adsorbed layer of B atoms on Rh(100), 1.16 nm² cell
functional: rev-vdW-DF2
remark: the surface itself rearranges; may be far too high, as forms that rebuild the surface were set aside; the thin slab's top layer has slid
adlayer formation energy per adsorbate at 16.3/nm², with gaseous BH3 and H2 as reference states: -1.93 eV
adlayer formation energy per adsorbate at 19.8/nm², with gaseous BH3 and H2 as reference states: -1.87 eV
adlayer formation energy per adsorbate at 20.7/nm², with gaseous BH3 and H2 as reference states: -1.83 eV

an adlayer of atomic F on Al/Cu-terminated θ-CuAl2(101), 1.41 nm² cell
functional: RPBE//rev-vdW-DF2
remark: not checked against measurements
average formation energy per adsorbate at a coverage of 0.7 nm⁻², relative to gas-phase F2: -4.04 eV

adlayer of atomic P on Al/Cu-terminated η2-CuAl(001) (axes b < c < a), 1.23 nm² cell
functional: r²SCAN+rVV10//rev-vdW-DF2
remark: not checked against measurements; the surface itself rearranges; may be far too high, as forms that rebuild the surface were set aside
adlayer formation energy per adsorbate at 10.6/nm², with gaseous PH3 and H2 as reference states: -0.56 eV
adlayer formation energy per adsorbate at 13.0/nm², with gaseous PH3 and H2 as reference states: -0.43 eV

adlayer of MeCp on Al-terminated D023-ZrAl3(110), 2.45 nm² cell
functional: rev-vdW-DF2
remark: not checked against measurements; lies above a mixture of thinner and denser layers in rev-vdW-DF2
adlayer formation energy per adsorbate at 3.3/nm², with gaseous CH4 and H2 as reference states: 5.64 eV